Simulation summary

## MgZrRh [Pnma], (001) surface, 4.1 Å film
PBEsol results
surface formation energy: 1.95 J/m²

## MgYPdAu(110) surface [#216], d_slab = 7.2 Å
r2SCAN+SOC results
electronic density of states near the Fermi level (within about 0.2 eV): 0.593 states/eV per atom

## BaPt2Sb2 [#12]
vdW-DF2 results
remark: doubtful: it includes the strain energy of another functional's geometry
formation energy per atom: -0.66 eV per atom

## Pt5In2(010) surface [#66], d_slab = 12.2 Å
PBEsol results
electronic density of states near the Fermi level (within about 0.2 eV): 0.608 states/eV per atom